With DFT (PBEsol), we obtain for the neutral V_Pt defect in cubic platinum [Fm-3m, No. 225] (27-atom cell, chemical potentials of the pure elements) an E_form of 0.91 eV. In the lab, Pt (fcc, Fm-3m) shows a vacancy formation energy of 1.51 eV (monovacancy, quenching).

Calculations on trigonal GaAlBi2 [P3m1, No. 156] with optB88-vdW yield a VRH shear modulus G of 20.56 GPa, a Young's modulus (Voigt–Reuss–Hill average) of 51.93 GPa, a C11 of 66.87 GPa, a C12 of 25.63 GPa, a C13 of 16.27 GPa and a C33 of 78.47 GPa.

Calculations on the (001) face of orthorhombic TaW2Si6 [Fmmm, No. 69] (film thickness 13.8 Å) with PET-OMat-S (machine-learned potential) yield an E_surf of 2.01 J m⁻².

Calculations on a sheet of monoclinic SnPtS2Se2 [Pm, No. 6] (thickness of 2 layers) with HSE06 hybrid DFT (remark: doubtful) yield a conduction band minimum below the vacuum level of 5.03 eV.

Calculations on the (11-20) face of WC-type molybdenum monocarbide (film thickness 4.4 Å) with r2SCAN meta-GGA yield an electron work function of 4.24 eV. Measurements on MoC (phase not stated) find a work function of 3.8 eV.

With MS2, we obtain for Zr2CS MAX phase [P63/mmc] a density of states within about 0.4 eV of the Fermi energy of 0.233 states/eV per atom.

With DFT (PBE), we obtain for the neutral V_Se defect (site 2 of 2) in rhombohedral IrSeTe [R3, No. 146] (supercell size: 24 atoms) a density of states within about 0.4 eV of the Fermi energy of 0.567 states/eV per atom.

Calculations on monoclinic Pt3CoSi4 [P21/m, No. 11] with SevenNet-0 (machine-learned potential) yield an atomic volume of 14.5 Å³ per atom.